{"formula": "amorphous Si3N4 with 4.3 NH2 and 4.3 NH per nm²", "case": "reaction N-H* + Mo(NtBu)2(NMe2)2 → N-Mo(NtBu)(NHtBu)(NMe2)2* (Mo(NtBu)2(NMe2)2 = bis(tert-butylimido)bis(dimethylamido)molybdenum), 2.33 nm² cell, gas at 10 Pa", "xc": "transition-state theory on ωB97M-V//r2SCAN+rVV10", "remark": "r2SCAN+rVV10 missed its lab check on sticking probabilities; a lower path may exist; its edge-sharing tetrahedra may be unusually reactive; one patch of a glass that a learned potential made; the product can fall back, so it assumes a further step that takes 1 s; the slab has a lower form; with estimated vibrations", "lg(r_net / s⁻¹) per site, competing pathways excluded, T = 150 °C": -11.2, "lg(r_net / s⁻¹) per site, competing pathways excluded, T = 250 °C": -11.7, "lg(r_net / s⁻¹) per site, competing pathways excluded, T = 350 °C": -12.7, "lg(r_net / s⁻¹) per site, competing pathways excluded, T = 450 °C": -13.5}